Calculated properties

With DFT-PBEsol, we obtain for ScIn3Bi2O4 [Amm2] (remark: doubtful: the cell and its end members may not have kept one structure) an energy relative to the composition-weighted average of Sc2BiO2 and In2BiO2 in their I4/mmm forms of 7.585 meV/atom.